DFT results

compound & system & theory & remark & vacuum level step across the film (positive-polarization side minus negative-polarization side) [eV] \\
\hline
Pca2_1 ZrO$_{2}$ (011) slab in vacuum (8 cation layers) & polar axis along c, 1×2 cell, F⁻ adsorption on the positive face and F-for-O substitution on the negative face, 3 of each per 76 Å² cell & PBEsol on r2SCAN+rVV10 geometries & not checked against measurements; it may have no barrier to the lower form; only metastable & 0.37 \\
Pca2_1 Hf$_{0.5}$Zr$_{0.5}$O$_{2}$ (111) slab in vacuum (5 cation layers) & P ∥ c, alternating Hf/Zr planes, 1 × (OH⁻ on the P+ face, H⁺ on the P− face) adsorbed per 45 Å² & r2SCAN on r2SCAN+rVV10 geometries & not checked against measurements; sensitive to the arrangement of H & 0.54 \\